When B4N3P (space group Cm) is calculated with HSE, the calculated lowest direct band-gap energy E_dir is 1.906 eV and the harmonic mean of the directional hole effective masses is 0.314 m_0. When VPtGa (space group P63/mmc) is calculated with r²SCAN+rVV10 (remark: not the ground state; doubtful), the E_form is -0.5 eV/atom.